Simulation summary

crystal	symmetry	functional	result
Sc2IrGa8	No. 123	r2SCAN meta-GGA	states at Fermi level with spin-orbit coupling 0.33 per eV per atom
LaCoSn2	No. 62	r2SCAN meta-GGA	states at Fermi level with spin-orbit coupling 0.24 per eV per atom
Pt2Cu	No. 63	r2SCAN meta-GGA	states at Fermi level with spin-orbit coupling 0.74 per eV per atom; cohesive energy with spin-orbit coupling 4.85 eV/atom
V3AuC	Pm-3m	r2SCAN meta-GGA	states at Fermi level with spin-orbit coupling 0.32 per eV per atom
Ba2W2N5	No. 12	r2SCAN meta-GGA	states at Fermi level with spin-orbit coupling 0.12 per eV per atom
Pd3GaSn	P21/m	r2SCAN meta-GGA	states at Fermi level with spin-orbit coupling 0.29 per eV per atom
Ho3Os	No. 62	r2SCAN meta-GGA	states at Fermi level with spin-orbit coupling 0.62 per eV per atom
SmAgPb	No. 186	r2SCAN meta-GGA	states at Fermi level with spin-orbit coupling 0.13 per eV per atom
V2CSb	No. 166	r2SCAN meta-GGA	states at Fermi level with spin-orbit coupling 0.37 per eV per atom
PtInSi	No. 129	r2SCAN meta-GGA	states at Fermi level with spin-orbit coupling 0.30 per eV per atom
K3LiAuO4	C2/c	r2SCAN meta-GGA	states at Fermi level with spin-orbit coupling 0.67 per eV per atom
CrNi12Sb3	No. 123	r2SCAN meta-GGA	states at Fermi level with spin-orbit coupling 0.71 per eV per atom